Task: estimate the r2SCAN result for C on O's site next to interstitial H in beta-Ga2O3 (space group C2/m) (in its lowest form at each charge) (remark: not checked against measurements).
Answer: lowest principal value of the elastic dipole (positive if it expands the crystal) (charge +3, Fermi level at the valence band top) -0.7 eV, middle principal value of the elastic dipole (positive if it expands the crystal) (charge +3, Fermi level at the valence band top) 13.0 eV and highest principal value of the elastic dipole (positive if it expands the crystal) (charge +3, Fermi level at the valence band top) 20.5 eV